Calculated properties

Q: What does PBE0-D3(BJ)//ωB97X-D3(BJ) give for the gas-phase ion-pair formation e⁻ + Si(NEtMe)(OMe)2 → Si(NEtMe)(OMe)⁺ + OCH3⁻ + e⁻ (remark: not checked against measurements)?
A: The 0 K thermochemical limit for the reaction is 9.07 eV.